Simulation summary

At the DFT (PBEsol) level, a Sr2MnO3F(100) slab [P4/nmm] (3.8 Å film) (remark: not the ground state) shows an ionization potential of 3.45 eV. According to PBEsol+D3(BJ), the neutral O_i defect in ordered GaP0.75As0.25 [Cc] (32-atom cell, from the pure elements) (remark: doubtful: it includes the strain energy of another functional's geometry) has a formation energy of -1.36 eV. At the DFT-LDA level, the (111) surface of Co [Fm-3m] (14.0 Å film) shows a magnetic moment of 1.58 μB per atom. According to DFT-LDA, a 2D sheet of HfTaV2S8 [P2/m] (1 layer) has a magnetic moment of 0.21 μB per atom. At the DFT-LDA level, the neutral V_Y defect (next to 7 Ag and 1 Ga) in Y4Ag3Ga [R-3m] (32-atom cell) shows a mean density of states in a window of roughly ±0.4 eV centred on EF of 0.821 states/eV per atom. At the hybrid DFT (HSE06) level, a (010)-cut slab of SiS2 (silicon disulfide) (about 12 Å thick) shows an E_vac − E_CBM of 3.72 eV. At the BEEF-vdW level, the Ru_Al defect in 2H-silver aluminate (1 in 8) shows a total magnetic moment per cell of 1.001 μB and a max. atomic spin moment ms of 0.840 μB. At the DFT (PBEsol) level, the Bi_Pt defect (next to 3 Se and 3 Te) in a sheet of Pt3Se4Te2 (1 in 9) (remark: doubtful) shows an E_vac − E_CBM of 4.72 eV. At the hybrid DFT (HSE06) level, the neutral V_Zr defect in ZrWMoN2 [Cc] (30-atom cell) shows a mean density of states in a window of roughly ±0.4 eV centred on EF of 0.298 states/eV per atom. At the DFT (r2SCAN) level, a (010)-cut slab of Fe2P2O7 (ferrous pyrophosphate) (about 12 Å thick, with Sn for the outermost Fe) shows a magnetic moment of 0.48 μB per atom. At the hybrid DFT (HSE06) level, a LaPdGa2Si(100) slab [Imm2] (4.2 Å film) shows a mean density of states in a window of roughly ±0.2 eV centred on EF of 0.371 states/eV per atom. According to DD-RSH-CAM, the As_P defect (site 2 of 2) in B2PSb [R3m] (1 in 18) has a calculated largest gap near EF of 1.010 eV and a calculated highest occupied to lowest unoccupied eigenvalue gap of 1.010 eV. According to DFT (r2SCAN), a neutral La vacancy (10-fold site) in La3Pt2 [R-3] (30-atom cell) (remark: doubtful: a label or description may not fit the structure that was computed) has an average outward relaxation of the first-neighbor shell around the defect of -0.287 angstrom and a max. displacement of host atoms of 3.007 angstrom. According to hybrid DFT (HSE06), Cd2HgSSe2 [P3m1] has a calculated bandgap energy of 0.85 eV. At the r²SCAN+SOC level, HfTi7Zn4N4 [P-3m1] (middle pair) shows a mean density of states in a window of roughly ±0.4 eV centred on EF of 0.471 states/eV per atom. At the MS-B86bl level, TiVWCo9 [R3m] (remark: doubtful: it includes the strain energy of another functional's geometry) shows a ΔHf of -0.16 eV/atom. According to DFT (r2SCAN), CoNi2Te2 [Ibam] has a ΔHf of -0.02 eV/atom. At the hybrid DFT (HSE06) level, Cs2Rb2AgAuP2 [C2] shows an elastic Debye temperature θD of 122.1 K. According to MACE-MPA-0 (machine-learned potential), Co2Cu2Ag3Al [P4mm] has a GH of 44.62 GPa, a Young's modulus (Voigt–Reuss–Hill average) of 118.9 GPa, a highest zone-center phonon frequency of the computed cell of 267.8 cm^-1, a Poisson's ratio νH in the Hill approximation of 0.332, a polycrystalline longitudinal sound velocity of 4.499 km s⁻¹ and a S-wave velocity of the polycrystalline material of 2.257 km s⁻¹. At the DFT (PBEsol) level, a SrCoZnP(101) slab [P4/nmm] (7.0 Å film) shows a ⟨dNN⟩ of 2.427 angstrom, a film thickness measured between the outermost atomic centers of 6.072 angstrom and a separation of the closest pair of atoms of 2.091 angstrom. At the PET-OMAD-S (machine-learned potential) level, MgCdZnS3 [P6_3mc] shows an elastic tensor component C44 of 16.83 GPa, a Poisson's ratio νH in the Hill approximation of 0.352, a polycrystalline longitudinal sound velocity of 4.892 km s⁻¹, a S-wave velocity of the polycrystalline material of 2.337 km s⁻¹ and an elastic Debye temperature θD of 278.8 K. According to hybrid DFT (HSE06), a Co4Ni(010) slab [Immm] (5.2 Å film) has a calculated bandgap energy of 0.00 eV. At the DFT (r2SCAN) level, the (110) surface plane of bromargyrite (silver bromide) (14.0 Å film) shows an E_surf of 0.36 J/m^2. At the HSEsol level, the (100) surface of CuBiSF2 [Cmcm] (3.8 Å film) (remark: doubtful: it includes the strain energy of another functional's geometry) shows an E_surf of 0.19 J/m^2.